Crystal  Space group  Case  Functional  Result
VNbO4(100) slab  Cmm2  9.9 Å thick  HISS  electron work function 4.67 eV
BaCu2Al3  Cmcm  -  r2SCAN+SOC  near-Fermi-level density of states (DOS, window half-width ≈ 0.4 eV) 0.263 states/eV per atom